DFT results

Ge2 Ni1 Pd2 W1 [P-4m2] by PET-OMat-S (machine-learned potential) → bulk modulus B0 166 GPa
Ag1 Al2 Cu2 Ni3 [Pmmm] by EAM (force field) → bulk modulus B0 97 GPa
Cu1 F6 Li1 V1 [P312] by CHGNet 0.3.0 (machine-learned potential) → bulk modulus B0 76 GPa
Hf3 O2 Te2 Zr1 [P3m1], on the lattice of Hf3ZrC2Te2 by GGA-PBEsol → bulk modulus B0 129 GPa